Simulation summary

DFT-r2SCAN gives YV₆Sn₂Ge₄ [P6/mmm, hexagonal] a theoretical VBM–CBM gap of 0.00 eV.
r²SCAN+U predicts that Ce₃PuO₄Cl₄ [P4mm, tetragonal] has a theoretical VBM–CBM gap of 0.76 eV.
DFT-HSE06 predicts that Tb₂CrN₄ [P2₁/m, monoclinic] (remark: 4f levels left out) has a theoretical VBM–CBM gap of 2.20 eV.
DFT-HSE06 predicts that Sr2MgIrO6 [I4/m] has a theoretical VBM–CBM gap of 1.53 eV.
DFT-HSE06 predicts that RbBiIF3 [C2/m] has a theoretical VBM–CBM gap of 4.00 eV.
DFT-r2SCAN gives ZrTa₂Rh [P4mm, tetragonal] a theoretical VBM–CBM gap of 0.00 eV.
DFT-HSE06 predicts that Ca₂SCl₂ [R3̄m, rhombohedral] has a theoretical VBM–CBM gap of 4.86 eV.
DFT-HSE06 gives BaNiAgP [P4/nmm, tetragonal] a theoretical VBM–CBM gap of 0.00 eV.
DFT-r2SCAN gives Ba₂InF₇ [P2₁/c, monoclinic] a theoretical VBM–CBM gap of 6.08 eV.
DFT-HSE06 gives La₃Fe₂N₆ [I4/mmm, tetragonal] a theoretical VBM–CBM gap of 0.00 eV.
DFT-HSE06 gives BaPH [R3m] a theoretical VBM–CBM gap of 1.50 eV.
DFT-HSE06 gives Y5PS5 [C2/m] a theoretical VBM–CBM gap of 0.00 eV.
DFT-HSE06 predicts that CsAg2Br2F [P21/m] has a theoretical VBM–CBM gap of 2.73 eV.
DFT-r2SCAN gives Rh4PdBe5 [P4/mmm] a theoretical VBM–CBM gap of 0.00 eV.
DFT-HSE06 gives Rb₂ScPuSe₄ [P2/m, monoclinic] a theoretical VBM–CBM gap of 1.74 eV.
DFT-HSE06 predicts that Ag₆CuF₁₂ [R3̄, rhombohedral] has a theoretical VBM–CBM gap of 0.17 eV.
DFT-HSE06 gives Cs₂AgAcCl₆ [Fm3̄m, cubic] a theoretical VBM–CBM gap of 4.82 eV.
DFT-HSE06 predicts that ErAu₃ [Pmmn, orthorhombic] (remark: 4f levels left out) has a theoretical VBM–CBM gap of 0.00 eV.
DFT-HSE06 gives ordered Cs₁.₅Rb₀.₅NpSe₃ [C2/m, monoclinic] a theoretical VBM–CBM gap of 1.75 eV.
DFT-HSE06 predicts that EuAlTaO5 [C2/c] has a theoretical VBM–CBM gap of 1.73 eV.
DFT-HSE06 predicts that Ba₂CaBiO₆ [Fm3̄m, cubic] has a theoretical VBM–CBM gap of 0.00 eV.
DFT-HSE06 predicts that (NH₄)₂ReI₆ [P4/mnc, tetragonal] has a theoretical VBM–CBM gap of 2.18 eV.
DFT-HSE06 gives CoSn(BO3)2 [R-3] a theoretical VBM–CBM gap of 4.47 eV.
r²SCAN+U gives PbMnPuO₅ [C2/c, monoclinic] a theoretical VBM–CBM gap of 0.67 eV.
DFT-HSE06 gives PtS₂O₆F₂ [P3̄, trigonal] a theoretical VBM–CBM gap of 3.36 eV.
DFT-HSE06 predicts that Li₄CdGe₂S₇ [Cc, monoclinic] has a theoretical VBM–CBM gap of 3.73 eV. As measured, Li4CdGe2S7 (Cc) has a band gap of 3.6 eV (monoclinic, approximate).
r²SCAN+rVV10 gives Rb₂PH [Pnma, orthorhombic] a theoretical VBM–CBM gap of 1.36 eV.
DFT-HSE06 predicts that Sr₂MnPt₃As₄ [P4̄m2, tetragonal] has a theoretical VBM–CBM gap of 0.00 eV.
DFT-HSE06 gives CoZr₆N₄ [Cmcm, orthorhombic] a theoretical VBM–CBM gap of 0.00 eV.
r²SCAN+rVV10 predicts that BaSrSbI [R3m] has a theoretical VBM–CBM gap of 1.46 eV.
DFT-HSE06 gives Cs₂Zn₂Si₈O₁₉ [C2, monoclinic] a theoretical VBM–CBM gap of 6.27 eV.
DFT-HSE06 predicts that Ca3MnCl8 [R-3m] has a theoretical VBM–CBM gap of 5.40 eV.